Computed values

Within r²SCAN, the neutral Pt vacancy (V_Pt) in intermetallic Sc₃Pt₂Zn₉ (C2/m) (28-atom cell, from the pure elements) is found to have a formation energy of 2.86 eV.